DFT results

At the r2SCAN+rVV10 level, a free-standing (100) film of 8 cation layers cut from tetragonal (P42/nmc) Hf0.5Zr0.5O2 (indexed on a 3.6 × 3.6 × 5.2 Å cell, Hf and Zr in alternate planes, with 1 × (O replaced by 2 F) on each face per 37 Å² cell) (remark: the same calculation in HSE06 missed its lab check; it may have no barrier to the lower form; only metastable; the k-mesh can miss a band edge) shows an ionization energy from the bulk VBM averaged over both surfaces of 8.38 eV.